Computed values

Pt4AuSn [P21/m], Ag substituting for Pt (next to 1 Au, 10 Pt and 1 Sn), 1 in 16 by DFT (LDA) (remark: doubtful: it includes the strain energy of another functional's geometry) => substitution energy 0.03 eV
Sc3Ga(10-10) surface [P6_3/mmc, No. 194], 10.7 Å thin film by r2SCAN+SOC => work function 3.24 eV
CsHgInCl6 [P312, No. 149] by DFT-PBEsol => min. optical phonon freq. at Γ (imag. as negative) 35.63 1/cm
Y2Pt4InGa3 [P-4m2, No. 115], neutral V_Ga center (5-fold site), 30-atom supercell, referenced to the pure elements by DFT-r2SCAN => formation energy 2.15 eV
Ba2AgCuTe2F2 [P-4m2, No. 115], Bi_Te center, 1 out of 8 by DFT-r2SCAN => lattice constant a 4.500 Å, c lattice constant 9.566 Å, average distance from the dopant site to its 4 nearest neighbors 2.756 Å, relative change in volume per atom 0.498 %
BaNb6ZnO9 [I2_12_12_1, No. 24], distant dopant pair by DFT-PBEsol (remark: doubtful) => E(pair) − E(isolated defects) 0.112 eV
HfZr3N [Pm-3m, No. 221], neutral V_Zr center, supercell size: 40 atoms by DFT-PBEsol => density of states within about 0.4 eV of the Fermi energy 0.887 states/eV per atom
CoPt3 [Pm-3m, No. 221], Pd_Pt center, 1 out of 24 by DFT-HSE06 => substitution energy 0.16 eV
Zr2Sb [I4/mmm, No. 139], neutral V_Zr center (5-fold site), supercell size: 30 atoms by DFT-r2SCAN => average nearest-neighbor outward relaxation at the defect site -0.058 Å, maximum host-atom displacement 0.071 Å
Nb3WMo2, (001) film, ~14 Å thick ({110} of the parent cubic lattice), outermost Mo replaced by Ta by DFT-PBEsol => work function 4.73 eV
Zr2Rh2Au(100) surface [P4/mbm, No. 127], 11.0 Å thin film by DFT-r2SCAN => average nearest-neighbour interatomic distance 2.711 Å, slab thickness d between the centres of the outermost atoms 10.04 Å, minimum nearest-neighbour distance 2.635 Å
CaPtAs(11-20) surface [P-6m2, No. 187], 10.5 Å thin film by DFT-r2SCAN => average nearest-neighbour interatomic distance 2.612 Å, slab thickness d between the centres of the outermost atoms 8.955 Å, minimum nearest-neighbour distance 2.395 Å